Computed values

Task: estimate the HSE06 result for AuSi (space group Immm).
Answer: calculated band-gap energy 0.00 eV

Q: What does HSE06 give for Sc2PSe (space group C2/m)?
A: The calculated band-gap energy is 0.00 eV.